DFT results

crystal & case & functional & remark & result \\
\hline
cyclo-C(CH2CH3)CH2CH2CHCH adsorbed on Ru(10-15) & - & r²SCAN+rVV10//rev-vdW-DF2 & the same calculation in rev-vdW-DF2 missed its lab check & E_form using CH4 gas and H2 gas as references 4.37 eV \\
reaction Rh(CH2CHCH2)3(g) + 3/4 CH3CH2OH(g) → Rh(s) + 3 CH3CHCH2(g) + 3/4 CH2CO(g) & - & CCSD(T) with measured sublimation enthalpies & - & 298 K reaction enthalpy -0.46 eV \\
a-In–Ga–Zn–O with cation ratio In:Ga:Zn = 1:1:2 & O atom (bonded to 1 In and 2 Ga; 2.78 Å from the defect) at an O vacancy holding one H (charge -1; as H on metal; the missing O was bonded to 1 Ga and 2 Zn; nearest metals Ga at 1.8 Å, Zn at 2.0 Å, Zn at 2.6 Å, Zn at 3.2 Å and Zn at 3.7 Å) & HSE06 on r²SCAN geometries & such values missed their lab check; a learned potential made the glass; it may ionize in a larger cell; metals trap two of the electrons, and in HSE06 such forms are almost never as stable as charge +1; includes a lasting rearrangement of the glass & ¹⁷O QCC (C_Q) 6.06 MHz \\
Cu at the Σ19 (116)[1-10] symmetric tilt grain boundary in bcc Mo & one solute atom per 0.61 nm² & GGA-PBEsol & only its sign in r2SCAN was checked against measurements & Rice-Wang ΔW_sep per solute, most favorable free-surface site on either side of the fracture (< 0 embrittling) -0.39 eV \\
gaseous ZrCp2⁺ & doublet, cation of: bis(cyclopentadienyl)zirconium & ωB97X-D3(BJ) & - & Hirshfeld atomic charge of Zr 0.66 e; sum of Hirshfeld atomic charges over each C5H5 ligand 0.17 e; spin population (Hirshfeld) of the zirconium atom 0.80; Hirshfeld spin population on each cyclopentadienyl ligand 0.10 \\
amorphous oxide of In and Ga in the atomic ratio 1:5 & O atom (bonded to 2 In and 2 Ga; 2.94 Å from the defect) at an O vacancy holding one H (charge -1; as H on metal; the missing O was bonded to 3 Ga; nearest metals Ga at 1.9 Å, Ga at 2.0 Å, Ga at 2.6 Å, Ga at 3.2 Å and Ga at 3.4 Å) & LAK on r²SCAN geometries & such values missed their lab check; a learned potential made the glass; metals trap two of the electrons, and in HSE06 such forms are almost never as stable as charge +1; the sign means little, as η is near 1 & ¹⁷O QCC (C_Q) -1.80 MHz \\
V_O defect in amorphous In-Ga-Zn oxide, In/Ga/Zn = 3/1/1 & independent structural model 2 with 168 atoms & r²SCAN + transition-state theory & a learned potential made the glass; not checked against measurements & log₁₀ D_q (cm² s⁻¹), q = +2, at 100 °C -23.4; log₁₀ D_q (cm² s⁻¹), q = +2, at 200 °C -18.8; log₁₀ D_q (cm² s⁻¹), q = +2, at 300 °C -15.8; log₁₀ D_q (cm² s⁻¹), q = +2, at 400 °C -13.7 \\
amorphous InGaZnO4 (cooled at 3 K/ps) & Zn atom (bonded to 4 O and 1 H; to 4 O without the defect; 1.78 Å from the defect) at interstitial H (charge -1; as H on metal; nearest metals Ga at 1.7 Å, Zn at 1.8 Å, Ga at 2.5 Å, In at 2.9 Å and In at 3.2 Å) & r2SCAN meta-GGA & such values missed their lab check; a learned potential made the glass; usually not the lowest form at this charge & ⁶⁷Zn NMR quadrupolar coupling parameter C_Q 22.8 MHz; electric-field-gradient (EFG) asymmetry η 0.29 \\
polar orthorhombic HfO2 (space group 29) with cation-site Ca at 3.12% and compensating O vacancies on 1.56% of the O sublattice & (111) film, +1% biaxial strain, one Hf31CaO63 SQS, lowest-barrier unconstrained switching path found, 32 f.u. & GGA-PBEsol & not checked against measurements & barrier height for polarization switching 49.8 meV per formula unit \\
amorphous Si3N4 film surface with NH2 and NH site densities of 4.3 and 4.3 nm⁻², respectively & reaction [C2F3O2]* + Ru(EtCp)2 → EtCp* + [C2F3O2]Ru(EtCp) (Ru(EtCp)2 = bis(ethylcyclopentadienyl)ruthenium) at a full inhibitor layer of CF3COOH (bound by CF3COOH + NH2* → C2O2F3* + NH3; 3.4 per nm²), less one molecule per cell,, simulation cell cross-section 1.16 nm² & rev-vdW-DF2//r²SCAN+rVV10 & not checked against measurements; from a constrained structure, not a true saddle; its edge-sharing tetrahedra may be unusually reactive; one patch of a glass that a learned potential made; the slab has a lower form & transition-state energy referenced to the reactants at infinite separation 4.21 eV; barrier height measured from the adsorbed state 4.95 eV \\
α-cristobalite SiO2(101) slab bearing 4.9 single silanols (≡Si-OH) per square nanometer of surface & band of the O-H stretch of hydrogen-bonded OH bonded to Si (the higher in wavenumber of 2 such; one mode per cell) at the reacting site after the step O-H* + SiMe2(NMe2)2 → O-SiMe(NMe2)2* + CH4, supercell cross-section 1.6 nm² & r²SCAN+rVV10 & such values missed their lab check in r2SCAN+rVV10; the product may have lower forms & harmonic normal-mode frequency 3590 cm^-1; harmonic frequency with H replaced by D 2616 cm^-1 \\
reaction SiCl3N(CH3)2* → SiCl2N(CH3)2* + Cl* on Ru/Si-terminated CsCl-type RuSi(110) & - & RPBE//rev-vdW-DF2 & the reactant is unbound in this method, so this means little & E_a from the adsorbed reactant 1.08 eV \\